Computed values

* gaseous SnMe3(NEt2)⁻, doublet, anion of: (diethylamido)trimethyltin: ωB97X-D3(BJ) (remark: the ion is at best metastable) shortest centre–ligand Sn–C bond distance 2.186 angstrom, longest Sn(center)–C(ligand) distance 2.285 angstrom, distance between the tin and nitrogen atoms 2.266 angstrom, smallest angle subtended at tin by two bonded carbon atoms 94 °, widest C–Sn–C angle 99 °, smallest angle between Sn–C and Sn–N bonds at the same Sn atom 92 °